| compound | space group | system | theory | remark | result |
|---|---|---|---|---|---|
| beta-Ga₂O₃ | - | gold substitutional on gallium, Ga site, CN = 6 (O), d_avg = 2.00 Å, M = 1 μB (q = +1), 0 μB (q = 0) | DD-r²SCAN | such values missed their lab check | vertical emission energy if radiative (electron capture at charge +1) 1.66 eV; vertical photoionization energy (electron release from charge 0) 4.10 eV |
| HfSiO4 | I41/amd | Si on Hf's site, net spin 2 μB at charge +2 and 1 μB at charge +1 | DD-r²SCAN | the same atoms are lower as another defect; such values missed their lab check | vertical emission energy if radiative (electron capture at charge +2) 6.00 eV; vertical photoionization energy (electron release from charge +1) 8.54 eV; vertical photoionization energy (hole release from charge +2) 2.59 eV |
| GaN | - | complex of a nitrogen self-interstitial and an arsenic substitutional on nitrogen, total magnetic moment 0 μB for q = +1 and 1 μB for q = 0, metastable configuration at q = +1 | DD-r²SCAN | the pair isn't bound at some charges; such values missed their lab check | vertical emission energy if radiative (electron capture at charge +1) 1.58 eV; vertical photoionization energy (electron release from charge 0) 2.54 eV; vertical emission energy if radiative (hole capture at charge 0) 1.15 eV; vertical photoionization energy (hole release from charge +1) 2.11 eV |
| diamond cubic Si | Fd-3m | As on Si's site next to interstitial Cl, net spin 1 μB at charge +1 and 0 μB at charge 0, in a metastable form at charge +1 | DFT-HSE06 | it has rearranged away from the named sites; one charge is never the lowest (negative U); such energies were too low in their lab check | vertical emission energy if radiative (electron capture at charge +1) 0.66 eV; vertical photoionization energy (hole release from charge +1) 0.48 eV |